Calculated properties

Q: What does harmonic transition-state theory on RPBE//rev-vdW-DF2 give for HCHO(a) → HCO(a) + H(a) on Ru(0001) precovered with 1.3 1,5-COD/nm² (1.59 nm² cell, cod: 1,5-cyclooctadiene) (remark: any barrier to entering the layer is left out)?
A: The decadic logarithm of the reactive sticking coefficient at 300 °C in the absence of blocking by the layer is -0.4.

Q: What does harmonic transition-state theory on optB88-vdW//rev-vdW-DF2 give for the splitting of surface-bound HCOOH into surface-bound CHOH and one oxygen adatom on rhodium (211) precovered with methylcyclopentadienyl at an areal density of 1.7 nm⁻² (A = 1.78 nm²) (remark: the same calculation in rev-vdW-DF2 missed its lab check on clean surfaces' barriers; the layer has a lower arrangement that the search missed; any barrier to entering the layer is left out)?
A: The decadic logarithm of the reactive sticking coefficient at 300 °C in the absence of blocking by the layer is -2.5.